{"formula": "monoclinic Ba1 La3 N3 O3 Sr2", "sg": "#8", "xc": "SOGGA11", "remark": "doubtful: it includes the strain energy of another functional's geometry", "BaLaNO–SrLaNO mixing energy (R3m endmembers as reference) [meV/atom]": 1.183}